## monoclinic InSr2LiB4O10 (P21/c)
DFT (r2SCAN) results
mean Bader basin volume (Li): 3.2 Å³
mean Bader basin volume (Sr): 16.8 Å³
mean Bader basin volume (In): 11.2 Å³
mean Bader basin volume (B): 1.5 Å³
mean Bader basin volume (O): 15.0 Å³

## rhombohedral UPa3Rb4Se8 (R-3m)
r2SCAN+rVV10 results
electrons per atom (filled shells, U 5f): 3.1
band centre from the Fermi level (filled shells, U 5f): -0.87 eV
electrons per atom (filled shells, Se 4p): 4.6
band centre from the Fermi level (filled shells, Se 4p): -3.79 eV

## monoclinic Na2CrCO7P (P21/m)
r2SCAN+U results
volume: 12.2 Å³/atom

## tetragonal RhTi3P2 (P-4m2)
DFT (r2SCAN) results
volume: 14.3 Å³/atom